Within r2SCAN, interstitial H in a stack of amorphous Al2O3 between Pt(111) electrodes (8.7 Å from the electrode's outer plane at interface 1, in the amorphous Al2O3, 9.9×10¹³ per cm²) (remark: one site in one model) is found to have a charge state q(EF = EF,electrode) of 1 e, an electrons donated by the defect to the electrode (Bader) of 0.53, a net Bader charge of the H atom of 0.63 e and a shortest bond length of the H atom, to O of 0.990 Å.